{"compound": "GeS2 in non-crystalline form", "system": "reaction Ge-S + H2S → Ge-SH + H-S of one molecule with one Ge-S bond, at one 2.22 Å bond picked as typical, with the attacked Ge bonded to 4 S, and the leaving S to 2 Ge at an angle of 106° to the bond, in the product", "method": "r2SCAN+rVV10", "remark": "a learned potential made the glass", "distance from the attacked Ge to the leaving S [Å]": 3.31, "distance from the attacked Ge to the molecule's S [Å]": 2.20, "distance from the molecule's S to the transferred H [Å]": 2.73, "distance from the leaving S to the transferred H [Å]": 1.35}